Simulation summary

- ordered Ta0.5Nb0.5Mo5 [C2/m]: SOGGA calculated band gap E_g 0.00 eV
- MgCu2SiS2Se2 [Fmm2], Sb substituting for Si, 1 in 4: WC (remark: doubtful: it includes the strain energy of another functional's geometry) substitution energy E_sub 2.06 eV
- Hf2SnS4Se2 [Cm], sheet, 1 layer: rev-vdW-DF2 electron effective mass 0.51 m0
- PtAl4Si [P4/mmm], neutral Pt-on-Al antisite, 24-atom cell: r2SCAN mean radial shift ⟨Δr⟩ of the defect's first neighbours (negative if inward) -0.030 Å, maximum displacement of a host atom from its unrelaxed position 0.166 Å
- Sc2Rh5P2 [P4/mmm], neutral Rh interstitial, 36-atom cell, from the pure elements: r2SCAN defect formation enthalpy ΔH_f 2.09 eV
- (010)-oriented Ag2Te2S surface [C2/m], film 4.2 angstroms in thickness: r2SCAN calculated band gap E_g 0.24 eV
- MoGaO3 [C2/c]: PBEsol+DMFT (remark: not the ground state) highest long-lived on-site d-electron moment in the paramagnetic (PM) phase 2.779 Bohr magnetons, max. d-shell μ_inst 2.939 Bohr magnetons
- Ag3SiTe4 [I-42m]: OFR2 density of states N(E) averaged over approximately E_F ± 0.4 eV 0.509 states/eV per atom
- BeCdSe2 [P-4m2], neutral Cd vacancy, 32-atom supercell, elemental reference states: MACE-MPA-0 (machine-learned potential) defect formation enthalpy ΔH_f 1.37 eV
- LiCuHPS4 [P1]: SG4 (remark: doubtful) hole effective mass (harmonic mean over directions) 1.327 m0
- CaMg4Sn3 [P4/mmm], Cd incorporated on the Mg sublattice, Cd doping level: 25%: AM05 density of states N(E) averaged over approximately E_F ± 0.4 eV 0.319 states/eV per atom
- (100)-oriented Cs2SnBr4I2 surface [I4/mmm], film 4.0 angstroms in thickness: HSE06 surface energy γ 0.08 J/m²